Calculated properties

Crystal & Space group & Case & Theory & Remark & Result \\
\hline
BN & F-43m & B on N's site, charge +1, spin 1/2, about Cs symmetry, nucleus: N with 4 B at 1.52 to 1.58 Å, 2.64 Å from the atom with the most spin, mean of 2 alike & HSE06 & the ground state is unsure & smallest-magnitude principal value of the ¹⁴N hyperfine tensor 1.30 MHz; principal component of A(¹⁴N) with the second-largest magnitude 1.33 MHz; largest-magnitude principal component of the nitrogen-14 hyperfine interaction 9.04 MHz; part of the ¹⁴N hyperfine constant a_iso due to core-electron spin polarization -2.13 MHz \\
amorphous In2O3 & - & O atom (bonded to 4 In at 2.09 to 2.25 Å), defect-free, quenched sample 5 & LAK on r²SCAN geometries & such values missed their lab check; a learned potential made the glass & ¹⁷O NMR quadrupolar coupling parameter C_Q 2.89 MHz \\
Ba-doped SrTiO3 perovskite (4 Ba replacing Sr per 8 f.u.) & - & one quasi-random cell, (111) film at 0% biaxial strain, space group Cc, pseudocubic axes a ≤ b ≤ c, single domain at 0 K and fixed strain & LDA & the same calculation in r2SCAN+rVV10 missed its lab check; for one orientation of the dopants; seems to include a switch that may be irreversible; the cell is polar, so this may be a frozen ferroelectric's response; omits the quantum motion that keeps real SrTiO3 non-polar & out-of-plane εr between E = −1 and +1 MV/cm 331; out-of-plane polarization change ΔP⊥ under a field of 1 MV/cm applied in the stiffer sense 23.17 μC/cm2; stored energy density at an out-of-plane field of 1 MV/cm in the stiffer direction 4.68 J/cm³ \\
wurtzite Zn0.67Mg0.33O(0001) capacitor with W-terminated WN(0001) electrodes under short-circuit boundary conditions & - & 8 cation planes thick, ordered alloy with zigzag chains of the rarer cation, NiAs-type WN strained to fit the film, single domain, planes counted from the interface that the polarization points away from & r²SCAN+rVV10 & not checked against measurements; an interface reacted & out-of-plane polar cation–anion displacement in cation layer 1 0.99 Å; out-of-plane polar cation–anion displacement in cation layer 2 0.64 Å; out-of-plane polar cation–anion displacement in cation layer 3 0.63 Å; out-of-plane polar cation–anion displacement in cation layer 4 0.61 Å; out-of-plane polar cation–anion displacement in cation layer 5 0.60 Å; out-of-plane polar cation–anion displacement in cation layer 6 0.59 Å \\
a free-standing (001) film of 6 cation layers cut from monoclinic (P21/c) Hf0.5Zr0.5O2 & - & Hf and Zr in alternate planes, 2×1 cell, bare, doped with 2 Gd for Hf and 1 O vacancy per 53 Å² cell, dopants in the middle layers & r²SCAN+rVV10 & not checked against measurements & solution energy E_sol referenced to C-type Gd2O3 and monoclinic HfO2 0.467 eV per Gd \\
amorphous In-Ga oxide (In:Ga = 1:5) & - & O atom (bonded to 2 In and 1 Ga; 2.76 Å from the defect) at an O vacancy holding one H (charge -1; as H on metal; the missing O was bonded to 3 Ga; nearest metals Ga at 1.7 Å, Ga at 1.8 Å, Ga at 2.2 Å, In at 3.2 Å and Ga at 3.4 Å) & r2SCAN & such values missed their lab check; a learned potential made the glass; metals trap two of the electrons, and in HSE06 such forms are almost never as stable as charge +1 & ¹⁷O NMR quadrupolar coupling parameter C_Q 5.15 MHz; ηQ 0.51 \\
vacant Si site near the boundary between SiO2 and a Si(111) substrate & - & in Si, 4.7 Å from interface 2, site coordinated by 4 Si, EF at the Si VBM, chemical potential referenced to Si & HSE06 & one site in one model; a nearby site is lower; a lower state of another sort isn't counted; includes a wider rearrangement of the stack; its rebonding leaves an atom further out short of a bond; not converged with the cell's size; not checked against measurements & formation energy of the defect with charge q = +2 3.91 eV \\
hexagonal lanthanum(III) oxide & - & Hf_La–N_O, charge 0, at a 4-fold site of O, C3v symmetry, local vibrational mode: the 2nd highest of 3, mainly a stretch of Hf-N & r2SCAN & its lab check passed, but had no case like this & Δω_harm (¹⁴N → ¹⁵N at the defect N) -3.9 cm-1 \\
amorphous In-Ga-Zn-O (In:Ga:Zn = 1:1:4) & - & Zn atom (bonded to 4 O at 1.93 to 1.99 Å), quenched sample no. 6, free of defects & LAK on r²SCAN geometries & such values missed their lab check; a learned potential made the glass & ⁶⁷Zn C_Q 12.0 MHz \\
a-WO3 & - & reaction W-O + H2S → W-SH + H-O of one molecule with one W-O bond, one typical bond, r = 1.93 Å, θ(W–O–W) = 109°, nearest neighbors of attacked W: 6 O, of leaving O: 2 W & r²SCAN+rVV10 & this method missed its lab check on reaction energies; a learned potential made the glass; its cells are open ones, with large voids; the search is unsure in glasses with a metal; the attacked bond doesn't fully break & net reaction energy E_rxn (reference: molecule in vacuum and empty glass matrix, negative values favorable) 0.05 eV \\
OH-terminated a-SiO2, 4.1 OH/nm² & - & etch step (*O)2Si(OH)2 + HF(g) → (*O)SiF(OH)2 + *OH (HF breaking the Si-O back bond, with a neighbouring group of the surface as the proton's relay), four-coordinate silicon site, initial bond distances to oxygen 1.60, 1.63, 1.64 and 1.64 Å, 1.45 nm² cell & ωB97M-V//r²SCAN+rVV10 & r2SCAN+rVV10 missed its lab check on barriers; one patch of a glass that a learned potential made; one site of one small amorphous model; the surface is metastable, as it has a lower form & intrinsic activation energy (relative to the adsorbed reactant) 2.16 eV \\
polar tetragonal (P4mm) BaTiO3(001) slab between the (001) faces of two short-circuited platinum electrodes & - & N = 17 cation planes, TiO2-terminated, fcc Pt with the film's in-plane lattice constant, sharp-interface single-domain model, Hf on all terminal cation sites of the top interface, P oriented from the bottom interface toward the top & r²SCAN+rVV10 & not checked against measurements; carriers spilled into the film in r2SCAN+rVV10, so barriers and fields reflect a pinned band edge, not the interface in the reference capacitor & shift in the top-electrode electron injection barrier, referenced to the stoichiometric interface 0.92 eV \\
isolated H2S molecule on an unsupported 1H-MoS2 monolayer containing a vacancy of one Mo together with all six of its S neighbours & - & - & HSE06-D3(BJ) on r²SCAN+rVV10 geometries & r2SCAN+rVV10 missed its lab check on the few such cases measured; the empty opening is metastable; one such state, which may not be the lowest & energy relative to the free gas, dissociated and chemisorbed -4.05 eV \\
Si-N cleavage reaction in silicon nitride wet etching by aqueous HF2⁻ (model cluster SiF3-N(SiH3)2) & - & 2 added explicit waters, c(etchant) = 1 mol/L, along the associative path & PBE0-D3(BJ)/SMD//B3LYP-D4 & this method missed its lab check & relative Gibbs energy of intermediate 3 (adduct, 25 °C, separated reactants = 0) -52.3 kJ/mol; ΔG(isolated reactants → Si–N cleavage TS4) at 25 °C -42.7 kJ/mol; ΔG of the product complex vs. separated reactants (25 °C) -61.2 kJ/mol \\
amorphous In-Ga-Zn-O (In:Ga:Zn = 10:1:1) & - & In atom (bonded to 5 O; 3.89 Å from the defect) at an O vacancy with one H 3.6 Å away (charge -1; as H on metal; the missing O was bonded to 3 In and 1 Zn; the metals nearest to the vacant site are In at 1.7 Å, In at 2.0 Å, In at 2.3 Å, In at 3.5 Å and In at 3.9 Å) & HSE06 on r²SCAN geometries & such values missed their lab check, which had only other elements; a learned potential made the glass; it may ionize in a larger cell; metals trap two of the electrons, and in HSE06 such forms are almost never as stable as charge +1; the sign means little, as η is near 1 & ¹¹⁵In NQCC (C_Q) 129 MHz \\
clean Au(111) single-crystal surface & - & ordered monolayer of the thiol C11H22S (R-SH → RS* + ½ H2, R = undec-10-enyl), molecules packed at 4.58 per nm², 1 to a cell & r²SCAN+rVV10 on rev-vdW-DF2 geometries & not checked against measurements; without the metal adatoms that real thiolates bind; without the herringbone reconstruction & grafting energy per molecule from the vapour onto the ungrafted surface (favourable when negative) -1.46 eV \\